Calculated properties

ordered MgS0.5Se0.5 in #115, arsenic substituting for selenium (As_Se), 1-in-8 replacement
functional: mBJ
net spin moment of the cell: 1 μB
largest spin moment on one atom: 0.369 μB

ZnSiSb2 (11-20) surface in #156, thickness t = 6.5 Å
functional: PET-OMat-S (machine-learned potential)
surface energy: 0.28 J/m²

Sn3Ge4Si5 in #156, neutral antisite silicon on the germanium sublattice (Si_Ge) (site 2 of 4), relative to the pure elements, supercell of 36 atoms
functional: r2SCAN
formation energy: 0.09 eV

α-Ta5Si3 in I4/mcm
functional: rSCAN
density of states within about 0.4 eV of the Fermi level: 0.342 states/eV per atom

Ta-Ru-Al compound TaRu2Al in #123, platinum substituting for ruthenium (Pt_Ru), 1-in-16 replacement
functional: PBEsol
density of states within about 0.4 eV of the Fermi level: 0.372 states/eV per atom

hafnium zirconium selenide (Hf2ZrSe6) in #12, 2D form, 1L
functional: rev-vdW-DF2
remark: doubtful: it includes the strain energy of another functional's geometry
formation energy: -1.27 eV per atom

ZnCd3O4 in Pm-3m
functional: PBE
remark: doubtful: the cell and its end members may not have kept one structure
energy of mixing from CdO and ZnO in the Fm-3m structure: 65.80 meV/atom

ScBiSb2Se3Te3, 2D form
functional: PBE
remark: doubtful
electron affinity: 4.71 eV